Simulation summary

1. baddeleyite (zirconia), interstitial F ($\mathrm{F_{i}}$), spin state with total moment 1 μB for defect charge 0 and 0 μB for defect charge -1, metastable form of the defect at charge 0: r2SCAN (remark: such values missed their lab check) effective phonon energy ħΩ in charge state 0, along the 0/-1 configuration coordinate 35 meV, lattice relaxation energy in charge state -1, starting from the relaxed structure of charge state 0 1.47 eV, electron–phonon coupling strength (Huang–Rhys factor) in charge state -1, from the geometry of charge state 0 34, effective phonon energy ħΩ in charge state -1, along the 0/-1 configuration coordinate 39 meV, PL band width W(0 K) for electron capture by the 0 state 0.64 eV
2. baddeleyite-type hafnium oxide, complex formed by interstitial H and substitutional Sr on the Hf site ($\mathrm{H_{i}}$–$\mathrm{Sr_{Hf}}$), N↑ − N↓ equivalent to 0 μB at q = +1 and 1 μB at q = 0: HISS (remark: one charge is never the lowest (negative U); such values missed their lab check) effective phonon energy ħΩ in charge state +1, along the +1/0 configuration coordinate 43 meV, lattice relaxation energy in charge state 0, starting from the relaxed structure of charge state +1 4.71 eV, electron–phonon coupling strength (Huang–Rhys factor) in charge state 0, from the geometry of charge state +1 160, effective phonon energy ħΩ in charge state 0, along the +1/0 configuration coordinate 29 meV
3. IGZO (P2/m, no. 10), complex formed by interstitial H and a vacant Ga site ($\mathrm{H_{i}}$–$\mathrm{Va_{Ga}}$), no cation disorder, net spin moment per supercell 1 μB in charge state +1 and 0 μB in charge state 0: r2SCAN (remark: one charge is never the lowest (negative U); the spin is unsure; such values missed their lab check) effective phonon energy ħΩ in charge state +1, along the +1/0 configuration coordinate 22 meV, lattice relaxation energy in charge state 0, starting from the relaxed structure of charge state +1 1.16 eV, electron–phonon coupling strength (Huang–Rhys factor) in charge state 0, from the geometry of charge state +1 39, effective phonon energy ħΩ in charge state 0, along the +1/0 configuration coordinate 26 meV
4. beta-Si3N4 (P63/m), interstitial C, net spin 1 μB at charge +3 and 0 μB at charge +2, in a metastable form at charge +2: r2SCAN (remark: such values missed their lab check) effective phonon energy ħΩ in charge state +3, along the +3/+2 configuration coordinate 65 meV, lattice relaxation energy in charge state +2, starting from the relaxed structure of charge state +3 1.58 eV, electron–phonon coupling strength (Huang–Rhys factor) in charge state +2, from the geometry of charge state +3 19, effective phonon energy ħΩ in charge state +2, along the +3/+2 configuration coordinate 77 meV, PL band width W(0 K) for electron capture by the +3 state 0.74 eV